First-principles data

crystal  symmetry  method  result
Mg-Ag-Al compound MgAg₂Al  Fm3̄m, no. 225  DFT-r2SCAN  average net Bader charge per Mg atom 1.61 e; average net Bader charge per Ag atom -1.19 e; average net Bader charge per Al atom 0.77 e
Bi₂CdO₄ (bismuth cadmium oxide)  I4₁/amd, no. 141  r2SCAN shifted to the HSE06 gap  threshold energy for direct absorption of 1 per micrometer 4.19 eV; calculated excess of the optical onset over the energy gap 0.12 eV; threshold energy for direct absorption of 10 per micrometer 4.48 eV; coefficient of direct absorption for 589 nm light 0.00 per μm; ideal PCE at 0.5 μm absorber thickness (direct transitions only) 0.0 %
SrBaGeSe₄  P2₁/m, no. 11  r2SCAN+rVV10  shear modulus 14.9 GPa; Young's modulus of elasticity 39.1 GPa; lateral contraction ratio ν 0.31; calculated density 4.93 g/cc; bulk modulus 34.0 GPa; AU 3.2
Sc₄TiSb₅ (scandium titanium antimonide)  I4/mmm, no. 139  DFT-r2SCAN  free-carrier plasma frequency 2.22 eV; r.m.s. Fermi speed 3.40 ×10⁵ m/s; ρ0λ product 36.7 ×10⁻¹⁶ Ω m²; minimum plasma energy ħω_p 2.09 eV; largest principal plasma frequency 2.29 eV; product of bulk resistivity and mean free path (ρ0λ) along the optimal axis 34.5 ×10⁻¹⁶ Ω m²